First-principles data

## Mg3HgS4 in Cmmm
SCAN results
remark: doubtful: it includes the strain energy of another functional's geometry
formation energy per atom: -1.22 eV/atom

## C6 Si2 V1 W3 in P3m1
HSE06 results
formation energy per atom: 0.36 eV/atom

## ordered Zn<sub>0.5</sub>Hg<sub>0.5</sub>S in P3m1
r2SCAN+SOC results
formation energy per atom: -0.59 eV/atom

## Ga3 Ru1 Sr1 in I4mm
r²SCAN results
formation energy per atom: -0.36 eV/atom

## Al2 Cu1 Ni3 in P4/mmm
MACE-MPA-0 (machine-learned potential) results
formation energy per atom: -0.46 eV/atom

## Hf1 N2 V1 in P-6
PET-MAD-S 1.6 (machine-learned potential) results
formation energy per atom: -1.41 eV/atom

## Cd1 Ni1 in Pnma
LDA results
formation energy per atom: 0.08 eV/atom

## Ba4 I2 S1 Te1 in P2/m
PET-OMat-S (machine-learned potential) results
formation energy per atom: -1.70 eV/atom

## Be1 K1 P1 in P6<sub>3</sub>/mmc
PBEsol results
formation energy per atom: -0.42 eV/atom

## Ag2 Cu3 Ir1 in P2/m
SCAN+rVV10 results
formation energy per atom: 0.20 eV/atom

## Y4Cu3AgSn2 in Cm
LDA results
remark: doubtful: it includes the strain energy of another functional's geometry
formation energy per atom: -0.50 eV/atom

## Hg4 Se2 Sn1 Te3 in Cm
PET-MAD-S 1.6 (machine-learned potential) results
formation energy per atom: -0.18 eV/atom

## Br5 Ga1 Na4 in I4/m
r²SCAN results
formation energy per atom: -1.63 eV/atom

## MgPt2Si2 in C2/m
PBEsol results
formation energy per atom: -0.73 eV/atom

## Ge2 Nb1 Sc2 Ti1 in P-4m2
HSE06 results
remark: doubtful: it includes the strain energy of another functional's geometry
formation energy per atom: -0.80 eV/atom

## Ag2 Hg1 Pb1 S2 Te2 in Fmm2
r2SCAN+SOC results
formation energy per atom: -0.14 eV/atom

## Ag1 Br1 I5 Na2 Y1 in P1
MACE-MPA-0 (machine-learned potential) results
formation energy per atom: -1.33 eV/atom

## Bi2SbAsSe2Te4 in Pm
optB86b-vdW results
formation energy per atom: -0.21 eV/atom

## N4 Nb1 Y3 in Cmmm
r2SCAN+SOC results
remark: doubtful: it includes the strain energy of another functional's geometry
formation energy per atom: -1.75 eV/atom

## As1 Au1 La1 in P3m1
SevenNet-0 (machine-learned potential) results
remark: doubtful
formation energy per atom: -1.11 eV/atom

## Fe6Ir2RhAu3 in C2/m
r²SCAN results
formation energy per atom: -0.01 eV/atom

## ordered KNa<sub>0.5</sub>Li<sub>0.5</sub>Te in P-4m2
LDA results
formation energy per atom: -1.04 eV/atom

## Ga2 N4 Sn1 Zn1 in I-4
HSE06 results
formation energy per atom: -0.25 eV/atom

## Cd1 Zr5 in Cmmm
HSE06 results
formation energy per atom: 0.00 eV/atom

## Ag1 Cu2 Sn2 in P-3m1
r²SCAN results
formation energy per atom: 0.10 eV/atom

## Br5 Cl1 In1 Sr2 Tl1 in P1
r2SCAN+SOC results
formation energy per atom: -1.90 eV/atom

## Mo2 V1 Zr2 in R-3m
HSE06 results
formation energy per atom: 0.16 eV/atom

## K1 S2 Sc1 in P-3m1
PBEsol results
formation energy per atom: -1.77 eV/atom

## Pt2Ge in P63/mmc
HSE06 results
formation energy per atom: -0.38 eV/atom

## Cd1 Ga1 Sb1 Te1 in R3m
HSE06 results
formation energy per atom: -0.38 eV/atom

## ordered Ba<sub>0.5</sub>Sr<sub>0.5</sub>FeC<sub>3</sub> in Fm-3m
r²SCAN results
remark: doubtful
formation energy per atom: 1.37 eV/atom

## Mg7 S3 Te4 in Imm2
r2SCAN+rVV10 results
remark: doubtful: it includes the strain energy of another functional's geometry
formation energy per atom: -1.27 eV/atom